{"formula": "In2O3 with an amorphous structure", "case": "In atom (bonded to 5 O; 3.65 Å from the defect) at an O vacancy holding two H (charge 0; as two H on metals; the missing O was bonded to 4 In; nearest metals In at 2.1 Å, In at 2.4 Å, In at 2.7 Å, In at 2.8 Å and In at 3.5 Å)", "xc": "r²SCAN", "remark": "such values missed their lab check, which had only other elements; a learned potential made the glass; includes a lasting rearrangement of the glass", "¹¹⁵In quadrupole coupling C_Q (eQV_zz/h) [MHz]": 223, "asymmetry parameter η of the electric field gradient tensor": 0.11}